formula & system & method & nearest-neighbor Pb-F distance (charge state +1) [angstrom] & off-centre displacement of the Pb atom at charge +1 [angstrom] & nearest-neighbor Pb-F distance (charge state 0) [angstrom] & off-centre displacement of the Pb atom at charge 0 [angstrom] & nearest-neighbor Pb-F distance (charge state -1) [angstrom] & off-centre displacement of the Pb atom at charge -1 [angstrom] \\
\hline
alpha-AlF$_{3}$ & point defect $\mathrm{Pb_{Al}}$ & r2SCAN meta-GGA & 2.03 & 0.00 & 2.17 & 0.00 & 2.29 & 0.37 \\